Calculated properties

rev-vdW-DF2 predicts that the step Rh(acac)3* → Rh(acac)2* + acac* on the (111) face of rhodium precovered by 3.8 CO adsorbates per nm² (1.57 nm² cell, acac: acetylacetonate) (remark: DFT didn't follow the whole path) has a d_TS(Rh-O), breaking bond of 2.32 Å, a ν‡ (magnitude of the imaginary frequency, fixed slab) of 71 cm^-1, a net Bader charge on the adsorbate in the activated complex of -0.46 e and a ZPE difference between transition state and initial state of -0.04 eV.